Calculated properties

| Formula | Symmetry | Method | Formation energy [eV/atom] |
|---|---|---|---|
| ordered Mg0.5Cd0.5Se | No. 122 | PET-OMAD-S+D3(BJ) (machine-learned potential) | -0.82 |